ZrNbMoP₃ in R3, at the lattice parameters of TaNbMoP₃; DFT-HSE06; D(E) averaged from about 0.2 eV below to about 0.2 eV above EF 0.106 states/eV per atom
V₂Sn in I4/mmm; AM05; D(E) averaged from about 0.2 eV below to about 0.2 eV above EF 0.671 states/eV per atom; ⟨vF⟩ 3.288 10⁵ m/s
ordered YPd₂Sn₀.₅Si₁.₅ in Amm2; optB88-vdW; D(E) averaged from about 0.2 eV below to about 0.2 eV above EF 0.449 states/eV per atom
Zr₃In₂Si in P4/mmm; LDA+SOC; D(E) averaged from about 0.2 eV below to about 0.2 eV above EF 0.620 states/eV per atom
MgZr₂Si in P4/mmm; DFT-r2SCAN; D(E) averaged from about 0.2 eV below to about 0.2 eV above EF 0.826 states/eV per atom; ⟨vF⟩ 3.792 10⁵ m/s; direction-averaged ωp 4.853 eV; ħω_p,ab 4.962 eV; bare c-axis plasma frequency ωp,c 4.627 eV; (ρλ)_avg over directions 10.07 10⁻¹⁶ Ω m²
MoAu in Pmmn, on the lattice of TaAu; HSE03; D(E) averaged from about 0.2 eV below to about 0.2 eV above EF 0.632 states/eV per atom
YZnSn2 in P4/nmm; DFT-HSE06; D(E) averaged from about 0.2 eV below to about 0.2 eV above EF 0.357 states/eV per atom
MgCuPdAu in Pmmm, at the lattice parameters of MgPtPdAu; DFT-r2SCAN; D(E) averaged from about 0.2 eV below to about 0.2 eV above EF 0.248 states/eV per atom; ⟨vF⟩ 8.412 10⁵ m/s; direction-averaged ωp 5.937 eV; (ρλ)_avg over directions 14.38 10⁻¹⁶ Ω m²
SrPd₂In in P6₃/mmc; HSEsol; D(E) averaged from about 0.2 eV below to about 0.2 eV above EF 0.367 states/eV per atom
PdPt2TeS4Se in P1; DFT-r2SCAN; D(E) averaged from about 0.2 eV below to about 0.2 eV above EF 0.192 states/eV per atom
Hf₃Si₂ in P4/mbm, -3% equibiaxial strain in (110), other strain components zero; DFT-r2SCAN; D(E) averaged from about 0.2 eV below to about 0.2 eV above EF 0.628 states/eV per atom; energy relative to the unstrained structure 37.50 meV/atom; avg. in-plane stress (+ = tension) -11.89 GPa
Ti₅Ge in Cmmm, at the lattice parameters of Ti₅Sn; r2SCAN+SOC; D(E) averaged from about 0.2 eV below to about 0.2 eV above EF 1.104 states/eV per atom